AgCuSb in P4/nmm
functional: PBEsol
single-crystal elastic constant C33: 161.8 GPa
single-crystal elastic constant C44: 14.47 GPa
Voigt-Reuss-Hill Poisson ratio ν_VRH: 0.392
polycrystalline longitudinal sound velocity: 3.741 km/s
polycrystalline transverse sound velocity: 1.574 km/s
elastic Debye temperature θ_D: 201.4 K